Computed values

CuAu-ordered GaAs₀.₅P₀.₅ | PET-OMat-S (machine-learned potential) | bulk modulus B0 66 GPa
RhCo [P3m1] | PET-OMat-S (machine-learned potential) (remark: not the ground state) | bulk modulus B0 205 GPa
FeCo₂Ni [P6̄m2, hexagonal] | EAM (force field) | bulk modulus B0 166 GPa
SnGe₂N₄ [R3m, rhombohedral] | PET-MAD-S 1.6 (machine-learned potential) | bulk modulus B0 211 GPa